Computed values

Calculations on Ge on Ga's site next to In on Ga's site in beta-Ga2O3 (space group C2/m) (charge +1, on the Ga site with 4 O at 1.84 to 1.87 Å and the Ga site with 6 O at 1.94 to 2.07 Å, atom: O with 1 Ge at 1.76 Å, 1 Ga at 1.87 Å and 1 In at 2.13 Å, 1.8 Å from the defect) with PBEsol ΔSCF on r2SCAN geometries (remark: such values missed their lab check) yield a ΔEB(O 1s) relative to the same site in the perfect lattice of 0.96 eV and a ΔEB(O 1s) relative to the perfect-crystal O site average of 1.07 eV.

With r2SCAN+rVV10, we obtain for Pca2₁ HfO2 with 6.25% La on cation sites, compensated by vacancies on 1.56% of O sites (biaxially strained (-2%) (111) film, single Hf30La2O63 SQS, coherent polarization reversal through the tetragonal structure) (remark: not checked against measurements) a polarization reversal barrier of 72.6 meV per formula unit, an energy of the switched state referenced to the as-built state, dopants staying on the same sites of 56.0 meV per formula unit, a spontaneous polarisation along c, taken as half the switched charge of 49.4 μC/cm2 and an out-of-plane spontaneous polarization of 29.4 μC/cm2.

Calculations on Cl substituting for Al at the coincidence interface of Al-terminated θ-CuAl2(001) with N-terminated WC-type TaN(0001) (one solute atom per 1.08 nm², matched at 3:15 surface cells, rotated by 15°, TaN strained by 0.1% and -3.7%) with r2SCAN (remark: this method missed its lab check; an idealized interface, with no sites tried inside the TaN; may depend strongly on the coverage; a lower, rearranged form isn't counted; the conductor would break within itself first; the fracture surfaces are metastable) yield a ΔW_sep per solute atom (Rice-Wang), solute on the CuAl2 fracture surface, negative for embrittlement of -2.16 eV and a change in work of separation per unit area, solute on the CuAl2 fracture surface of -0.32 J/m2.

Calculations on the surface reaction N2H4(ads) → NH2NH(ads) + H(ads) on Cp-covered Rh(111) (1.9 Cp nm⁻²) (cell cross-section 1.57 nm^2) with r2SCAN+rVV10//rev-vdW-DF2 (remark: the same calculation in rev-vdW-DF2 missed its lab check on clean surfaces' barriers; the slab's lower magnetic state isn't used) yield an activation energy from the adsorbed reactant of 0.81 eV and an ETS − E(separately adsorbed products) of 1.34 eV.

With optB88-vdW//rev-vdW-DF2, we obtain for bond scission in CH3OH* to give CH3* and OH* on Mo(110) with a pre-existing CH2CHCHCH2 adlayer of density 1.8 nm⁻² (cell cross-section 1.12 nm^2) (remark: the same calculation in rev-vdW-DF2 missed its lab check on clean surfaces' barriers; the layer has a lower arrangement that the search missed; any barrier to entering the layer is left out) an ETS relative to the gas-phase reactant of 0.18 eV.

With B3LYP-D4/C-PCM, we obtain for the third transition state in the aqueous cleavage of the Si-As bond of SiH2(OH)-AsH2 (a cluster model of arsenic-doped silicon) by F⁻ with NH4⁺ (3 further explicit waters, etchant at 1 mol/L, its parts already together, associative path; at this point: H transfer) a r(Si–As_leaving) of 4.156 Å and a magnitude of the imaginary vibrational frequency of 1033 1/cm.

With r2SCAN+rVV10//rev-vdW-DF2, we obtain for the dissociation of adsorbed SiI2 into adsorbed SiI and I on Mo/Si-terminated tetragonal MoSi2(110) (remark: not checked against measurements) a reaction energy for separately adsorbed reactants and products of -0.40 eV.

With PBEsol, we obtain for the band of the Si-N stretch of NH2 bonded to Si (mixed with the motion of the slab's own bonds; the lower in wavenumber of 2 such; one mode per cell) at the reacting site after the step N-H* + Hf(NMe2)4 → N-Hf(NMe2)3* + HNMe2 on β-Si3N4(0001) functionalized with NH2 at 6.0/nm² and NH at 6.0/nm² (supercell cross-section 1.5 nm²) (remark: not checked against measurements; the product may have lower forms; less sure, as it couples to atoms that were held; rough, from few k-points) a sum of the two in-plane components of the infrared intensity per cell of 67 km/mol.

With HSE06, we obtain for a chromium interstitial (Cr_{i}) in Al7BN8 (space group Cm, no. 8) (alloy with an ordered atomic arrangement) (remark: a lower state may be missing; less sure for a partly filled d or f shell; the host's gap may be too narrow; this method missed its lab check) a (3+/+) defect level above the top of the valence band of 2.10 eV, a (3+/+) defect level below the bottom of the conduction band of 2.94 eV, a (+/0) defect level above the top of the valence band of 3.22 eV, a (+/0) defect level below the bottom of the conduction band of 1.83 eV, a (0/−) defect level above the top of the valence band of 3.59 eV and a (0/−) defect level below the bottom of the conduction band of 1.46 eV.

With dielectric-dependent r2SCAN hybrid on r2SCAN geometries, we obtain for Cu substituting for Ga at a mixed (a+c) threading dislocation in gallium nitride (GaN) (space group P63mc, no. 186) (b = 1/3⟨11-23⟩, line direction [0001], slip plane (1-100), lowest-energy core found, one defect every 10.4 Å along the line) (remark: the same calculation in r2SCAN missed its lab check in Si; may not be converged with the cell's size) a binding energy to the dislocation in charge state -1 (positive = attractive) of 1.95 eV.

Calculations on an added F atom (bonded to 1 Si at 1.65 Å; 0.6 Å into the Si from the interface) at an N vacancy with added 2 F (charge +1; 0.2 Å into the Si from the interface) in a stack of Si3N4 film on the Si(001) substrate with r2SCAN ΔSCF on HSE06 geometries (remark: atoms' shifts narrowly missed their lab check; one small model of the interface) yield a F 1s BE (vs. Si VBM, calibrated to one measured peak) of 685.96 eV.

With PBEsol, we obtain for the solute Co on the (111) surface of Ir (space group Fm-3m) (unreconstructed, with the B step (close-packed, with a triangular microfacet), on the vicinal (332) surface with terraces 12.5 Å wide, one Co per 8.1 Å of step, with Co in place of a step-edge Ir atom) a Δz above the unrelaxed step-edge atoms of -0.19 Å, a signed horizontal distance from the ideal, unrelaxed step edge (downhill positive) of -0.19 Å and a shortest Co-Ir interatomic distance of 2.48 Å.

Calculations on a nitrogen–strontium defect pair (NO–SrLa) in hexagonal lanthanum oxide (space group P-3m1, no. 164) (charge +3, spin 1/2, on the O site with 4 La at a mean 2.39 Å, about C1 symmetry, nucleus: La with 7 O at 2.34 to 2.78 Å, 3.78 Å from the atom with the most spin, mean of 2 alike) with r2SCAN on HSE06 geometries (remark: the isotropic part lacks core polarization) yield a ¹³⁹La isotropic hyperfine coupling constant of 15.8 MHz and a b(¹³⁹La) (A∥ = a_iso + 2b) of 2.85 MHz.

With r2SCAN, we obtain for an O atom (bonded to 2 Ga and 1 Zn; 3.38 Å from the defect) at an O vacancy with one H 2.1 Å away (charge -1; as H on metal; the missing O was bonded to 3 Ga; the metals nearest to the vacant site are Ga at 1.5 Å, Ga at 1.7 Å, Ga at 2.5 Å, Ga at 3.5 Å and Zn at 3.5 Å) in amorphous ternary oxide containing gallium and zinc in a mole ratio of 5 to 1 (remark: such values missed their lab check; a learned potential made the glass; metals trap two of the electrons) a ¹⁷O quadrupolar coupling constant C_Q of 5.45 MHz and an asymmetry parameter of the nuclear quadrupole interaction of 0.36.

Calculations on one impact of a neutral 25 eV Ar atom on bare MgO(100) (incident along the normal, on a line that passes 1.09 Å from O at the top and 1.11 Å from Mg at the top, slab at 0 K, depths below the host's highest atom, negative above it) with r2SCAN molecular dynamics (remark: the total energy wasn't well conserved; one trajectory, not a mean) yield a kinetic energy of the substrate at t = 230.8 fs of 7.21 eV.

Calculations on an In atom (bonded to 6 O; 3.95 Å from the defect) at an O vacancy holding two H (charge 0; as two H on metals; the missing O was bonded to 4 In; nearest metals In at 2.1 Å, In at 2.2 Å, In at 2.4 Å, In at 2.9 Å and In at 3.9 Å) in In2O3 (amorphous) with HSE06 on r2SCAN geometries (remark: such values missed their lab check, which had only other elements; a learned potential made the glass) yield a C_Q (e²qQ/h) of ¹¹⁵In of -161 MHz.